In4TeSe2S [No. 8], -4.5% biaxial strain in the (100) plane, other dimensions held; rVV10; lowest zone-centre optic mode frequency (negative when imaginary) 37.07 cm⁻¹